Compound	Space group	Theory	ε″ (interband, 0.5 eV)	ε″ (interband, 0.75 eV)	ε″ (interband, 1 eV)	ε″ (interband, 1.25 eV)	ε″ (interband, 1.5 eV)	ε″ (interband, 2 eV)
Ta2AlC	R3m	DFT-r2SCAN	17	21	19	18	17	19